{"compound": "fluorinated (-111)-oriented surface of monoclinic-phase HfO2 with fluorine at 18.3 atoms per square nanometre", "system": "recoil ejection of HfF from the surface, outward normal recoil direction for the entire HfF unit, held by 3 Hf-O and 4 Hf-F bonds to the surface, Hf 1.78 Å below the uppermost atom, 1.31 nm² slab at 0 K", "method": "RPBE on r2SCAN geometries", "remark": "not checked against measurements", "unrelaxed removal energy of neutral HfF (all atoms fixed) [eV]": 17.59}